When SnSiO4 in P21/c (+1% uniaxial strain along [100]) is calculated with PET-OMAD-S (machine-learned potential), the E_strained − E_unstrained is 0.729 meV atom⁻¹ and the uniaxial tensile stress (negative in compression) is 2.370 GPa.

We ran revPBE on CsH₂SbO₄ in P2₁ (-0.75% biaxial strain in the (001) plane) and found that its E_strained − E_unstrained is 0.209 meV atom⁻¹ and its average in-plane normal stress (+ tensile, − compressive) is -0.233 GPa.